Computed values

crystal, case, theory, remark, result
C (interstitial) at the CoSi₂(111)∥Ru(0001) coincidence interface (CoSi₂ termination: Si), "most strongly binding interstitial site, one solute atom every 0.86 nm², supercell of 7:13 surface cells, 5.2° in-plane rotation, 2% and 2% strain on the Ru side", r2SCAN meta-GGA, "not checked against measurements; an idealized interface, with no sites tried inside the Ru; it's nearly two separate defects in one place; it has slipped into the other material's first layer", "segregation energy from its most stable form, which pushes one Co off its site into an interstice, in bulk CoSi2 (negative if bound) -1.97 eV"
interstitial F at the Σ9 (221)[1-10] symmetric tilt grain boundary in fluorite CoSi2, one solute atom per 1.27 nm², GGA-PBEsol, "not checked against measurements; the two sides sheared, so it depends on the coverage", "segregation energy from its most stable form, which pushes one Co off its site into an interstice, in bulk CoSi2 (negative if bound) (most stable site) -0.57 eV"
interstitial C at the coincidence interface of Si-terminated CoSi2(111) with Si-terminated 3C-SiC(111), "one solute atom per 1.10 nm², matched at 9:13 surface cells, rotated by 13.9°, SiC strained by 1.5% and 1.5%", r2SCAN meta-GGA, "not checked against measurements; an idealized interface, with no sites tried inside the SiC; it's nearly two separate defects in one place", "segregation energy from its most stable form, which pushes one Co off its site into an interstice, in bulk CoSi2 (negative if bound) (most stable site) -2.00 eV"